Calculated properties

crystal, space group, case, experiment, method, result
Mn3Ir, P63/mmc, -, -, DFT (LDA), density of states within about 0.2 eV of the Fermi energy 1.036 states/eV per atom
wurtzite MgTe, P63mc, "(11-20) facet, 11.5 Å thick film", -, DFT-r2SCAN, E_surf 0.36 J m-2
columbite TiO2, -, "(100) facet, 6.9 Å thick film", "TiO2 (rutile, P42/mnm): mean surface energy 2.2 J/m² (surface enthalpy)", DFT (LDA), E_surf 1.66 J m-2
O3I, P-1, "2D form, 2-layer slab", -, PBE+D3(BJ), average distance from each atom to its closest neighbor 1.869 angstrom; distance between the outermost atomic planes 7.459 angstrom; average interlayer distance d 4.910 angstrom